Calculated properties

r2SCAN predicts that hafnon (HfSiO₄) has a lattice constant a of 6.582 Å and a lattice constant c of 5.972 Å. In experiments on HfSiO4 (I41/amd), a = 6.572, c = 5.963 Å (zircon).